Computed values

At the PET-OMAD-S (machine-learned potential) level, intermetallic MgLa₂Hg₃ (space group P4/mmm, no. 123) shows an isotropic shear modulus μ (Hill approximation) of 15.04 GPa, an E_VRH of 41.14 GPa, an elastic stiffness constant C11 of 53.85 GPa, an elastic stiffness constant C12 of 45.95 GPa, an elastic stiffness constant C13 of 49.32 GPa and an elastic stiffness constant C33 of 84.97 GPa.

According to PET-OMat-S (machine-learned potential), ZrTaTi2Ge2 (space group P4mm) has an isotropic shear modulus μ (Hill approximation) of 64.46 GPa, an E_VRH of 167.8 GPa, an elastic stiffness constant C11 of 181.9 GPa, an elastic stiffness constant C12 of 136.6 GPa, an elastic stiffness constant C13 of 89.84 GPa and an elastic stiffness constant C33 of 276.9 GPa.

According to PET-OMAD-S (machine-learned potential), GaIn₂BSbP₃ (space group Pmm2, no. 25) has an isotropic shear modulus μ (Hill approximation) of 31.59 GPa, an E_VRH of 82.77 GPa, a highest Γ-point phonon frequency of the simulation cell of 609.0 cm⁻¹, a mixing energy relative to In₂GaBSb₄ and In₂GaBP₄ in the Pmm2 structure of -1.644 meV/atom, a Poisson's ratio (Voigt–Reuss–Hill average) of 0.310 and an estimated Vickers hardness (empirical correlation) of 4.771 GPa.

According to MACE-MPA-0 (machine-learned potential), TiVN (titanium vanadium nitride) (space group P4/nmm, no. 129) has an isotropic shear modulus μ (Hill approximation) of 118.8 GPa, an E_VRH of 300.4 GPa, an elastic stiffness constant C11 of 374.4 GPa, an elastic stiffness constant C12 of 126.8 GPa, an elastic stiffness constant C13 of 124.1 GPa and an elastic stiffness constant C33 of 415.1 GPa.

According to PET-OMAD-S (machine-learned potential), CdHgZn₂S₄ (cadmium mercury zinc sulfide) (space group I4̄, no. 82) has an isotropic shear modulus μ (Hill approximation) of 24.34 GPa, an E_VRH of 65.18 GPa, an elastic stiffness constant C11 of 87.33 GPa, an elastic stiffness constant C12 of 58.63 GPa, an elastic stiffness constant C13 of 57.71 GPa and an elastic stiffness constant C33 of 84.38 GPa.

According to SevenNet-l3i5 (machine-learned potential), Cd₃In₂O₆ (cadmium indium oxide) (space group R3m, no. 160) has an isotropic shear modulus μ (Hill approximation) of 25.31 GPa, an E_VRH of 70.79 GPa, an elastic stiffness constant C11 of 155.6 GPa, an elastic stiffness constant C12 of 112.2 GPa, an elastic stiffness constant C13 of 84.12 GPa and an elastic stiffness constant C33 of 176.2 GPa.

At the PET-OMat-S (machine-learned potential) level, intermetallic SrMgTiPt₂ (space group I4̄m2, no. 119) shows an isotropic shear modulus μ (Hill approximation) of 30.62 GPa, an E_VRH of 81.92 GPa, an elastic stiffness constant C11 of 112.0 GPa, an elastic stiffness constant C12 of 63.95 GPa, an elastic stiffness constant C13 of 68.77 GPa and an elastic stiffness constant C33 of 134.8 GPa.

At the PET-OMat-S (machine-learned potential) level, Fe₂Y₂BC (space group Imma, no. 74) shows an isotropic shear modulus μ (Hill approximation) of 61.29 GPa, an E_VRH of 146.1 GPa, a highest Γ-point phonon frequency of the simulation cell of 571.6 cm⁻¹, a mixing energy relative to YFeB and YFeC in the P4/nmm structure of 0.264 meV/atom, a Poisson's ratio (Voigt–Reuss–Hill average) of 0.192 and a polycrystalline longitudinal elastic wave velocity vl of 5.372 km/s.

At the MACE-MPA-0 (machine-learned potential) level, intermetallic CaMg₂Ni₂ (space group I4/mmm, no. 139) shows an isotropic shear modulus μ (Hill approximation) of 25.65 GPa, an E_VRH of 66.75 GPa, an elastic stiffness constant C11 of 78.82 GPa, an elastic stiffness constant C12 of 42.08 GPa, an elastic stiffness constant C13 of 43.36 GPa and an elastic stiffness constant C33 of 89.16 GPa.

At the MACE-MPA-0 (machine-learned potential) level, BeInAlS₄ (beryllium indium aluminum sulfide) (space group I4̄, no. 82) shows an isotropic shear modulus μ (Hill approximation) of 26.05 GPa, an E_VRH of 66.93 GPa, an elastic stiffness constant C11 of 72.66 GPa, an elastic stiffness constant C12 of 37.99 GPa, an elastic stiffness constant C13 of 43.23 GPa and an elastic stiffness constant C33 of 72.24 GPa.

At the PET-OMAD-S (machine-learned potential) level, Y₄AlGaSi₄ (yttrium aluminum gallium silicide) (space group C2/m, no. 12) shows an isotropic shear modulus μ (Hill approximation) of 52.98 GPa, an E_VRH of 131.3 GPa, a highest Γ-point phonon frequency of the simulation cell of 390.6 cm⁻¹, a mixing energy relative to Y₂AlSi₂ and Y₂GaSi₂ in the Immm structure of -0.311 meV/atom, a Poisson's ratio (Voigt–Reuss–Hill average) of 0.239 and a polycrystalline longitudinal elastic wave velocity vl of 5.712 km/s.

According to PET-OMAD-S (machine-learned potential), WVSi₂ (tungsten vanadium silicide) (space group P6̄m2, no. 187) has an isotropic shear modulus μ (Hill approximation) of 68.73 GPa, an E_VRH of 185.1 GPa, an elastic stiffness constant C11 of 218.2 GPa, an elastic stiffness constant C12 of 172.9 GPa, an elastic stiffness constant C13 of 191.6 GPa and an elastic stiffness constant C33 of 313.7 GPa.

At the GGA-PBEsol level, MgLu2SiO6 (space group R-3) shows an isotropic shear modulus μ (Hill approximation) of 75.27 GPa, an E_VRH of 194.3 GPa, an elastic stiffness constant C11 of 318.8 GPa, an elastic stiffness constant C12 of 125.1 GPa and an elastic stiffness constant C13 of 54.37 GPa.

At the rVV10 level, InBiSb₂Se₆ (space group Cm, no. 8) shows an isotropic shear modulus μ (Hill approximation) of 17.95 GPa, an E_VRH of 46.25 GPa and a Poisson's ratio (Voigt–Reuss–Hill average) of 0.288.

At the SevenNet-0 (machine-learned potential) level, Ga₂Ag₂SeSTe₂ (space group P1, no. 1) shows an isotropic shear modulus μ (Hill approximation) of 11.60 GPa, an E_VRH of 31.89 GPa, a Poisson's ratio (Voigt–Reuss–Hill average) of 0.374, a polycrystalline longitudinal elastic wave velocity vl of 3.264 km/s, a polycrystalline transverse sound velocity of 1.464 km/s and a Debye temperature from elastic constants of 162.6 K.

According to GGA-PBEsol, AgAl3As2Te2 (space group P-4m2) has an isotropic shear modulus μ (Hill approximation) of 24.11 GPa, an E_VRH of 63.80 GPa, an elastic stiffness constant C11 of 100.8 GPa, an elastic stiffness constant C12 of 29.85 GPa and an elastic stiffness constant C13 of 48.63 GPa.

At the PET-MAD-S 1.6 (machine-learned potential) level, Al₃PAs₂ (space group I4̄m2, no. 119) shows an isotropic shear modulus μ (Hill approximation) of 42.23 GPa, an E_VRH of 105.7 GPa, an elastic stiffness constant C11 of 135.9 GPa, an elastic stiffness constant C12 of 24.91 GPa, an elastic stiffness constant C13 of 52.02 GPa and an elastic stiffness constant C33 of 108.6 GPa.

At the EAM (force field) level, intermetallic Co₄Cu₅ (space group I4/mmm, no. 139) shows an isotropic shear modulus μ (Hill approximation) of 60.53 GPa, an E_VRH of 157.8 GPa, an elastic stiffness constant C11 of 240.3 GPa, an elastic stiffness constant C12 of 49.93 GPa, an elastic stiffness constant C13 of 112.1 GPa and an elastic stiffness constant C33 of 174.0 GPa.

At the GGA-PBEsol level, SrGeCl₆ (space group Fm3̄m, no. 225) shows an isotropic shear modulus μ (Hill approximation) of 8.31 GPa, an E_VRH of 22.48 GPa, an elastic stiffness constant C11 of 65.08 GPa, an elastic stiffness constant C12 of 5.43 GPa and an elastic stiffness constant C44 of 2.14 GPa.

According to PET-OMat-S+D3(BJ) (machine-learned potential), AlLuBr₄Cl₂ (space group C2, no. 5) has an isotropic shear modulus μ (Hill approximation) of 8.70 GPa, an E_VRH of 22.24 GPa, a highest Γ-point phonon frequency of the simulation cell of 337.6 cm⁻¹, a mixing energy relative to LuAlCl₆ and LuAlBr₆ in the C2 structure of 0.620 meV/atom and a Poisson's ratio (Voigt–Reuss–Hill average) of 0.278.

According to DFT-LDA, TiAuGa (space group F-43m) has an isotropic shear modulus μ (Hill approximation) of 52.77 GPa, an E_VRH of 141.2 GPa, an elastic stiffness constant C11 of 188.0 GPa, an elastic stiffness constant C12 of 123.8 GPa and an elastic stiffness constant C44 of 73.64 GPa.

At the MACE-MPA-0 (machine-learned potential) level, intermetallic MgScPdCu (space group F4̄3m, no. 216) shows an isotropic shear modulus μ (Hill approximation) of 31.19 GPa, an E_VRH of 82.41 GPa, an elastic stiffness constant C11 of 101.3 GPa, an elastic stiffness constant C12 of 64.53 GPa, an elastic stiffness constant C44 of 44.42 GPa and a Poisson's ratio (Voigt–Reuss–Hill average) of 0.321.

According to PET-MAD-S 1.6 (machine-learned potential), intermetallic BaLa₃Al₈ (space group P3m1, no. 156) has an isotropic shear modulus μ (Hill approximation) of 31.13 GPa, an E_VRH of 77.30 GPa, an elastic stiffness constant C11 of 92.05 GPa, an elastic stiffness constant C12 of 26.90 GPa, an elastic stiffness constant C13 of 35.29 GPa and an elastic stiffness constant C33 of 71.06 GPa.

According to GGA-PBEsol, Fr₂BaPbF₆ (francium barium lead fluoride) (space group R3, no. 146) has an isotropic shear modulus μ (Hill approximation) of 9.32 GPa, an E_VRH of 25.77 GPa, a highest Γ-point phonon frequency of the simulation cell of 394.9 cm⁻¹, a mixing energy relative to FrPbF₃ and FrBaF₃ in the R3c structure of 2.819 meV/atom, a Poisson's ratio (Voigt–Reuss–Hill average) of 0.382 and a polycrystalline longitudinal elastic wave velocity vl of 2.765 km/s.